First-principles data

compound  symmetry  system  method  remark  axial ⁹¹Zr hyperfine coupling b (A∥ = a + 2b) [MHz]
hafnium zirconate  Pc, #7  hydrogen-lanthanum pair (H_i–La_Hf), polar orthorhombic phase, Hf and Zr in alternate (001) planes, charge +1, spin 1/2, about C1 symmetry, nucleus: Zr with 7 O at 2.02 to 2.30 Å, 4.01 Å from the atom with the most spin  DFT-HSE06  a lower, rearranged state exists; the isotropic part lacks core polarization  -5.55
monoclinic zirconium(IV) oxide  P21/c, #14  oxygen-germanium pair (O_i–Ge_Zr), charge +1, spin 1/2, about C1 symmetry, nucleus: Zr with 8 O at 2.05 to 2.84 Å, 2.84 Å from the atom with the most spin  PBEsol on HSE06 geometries  the isotropic part lacks core polarization  0.25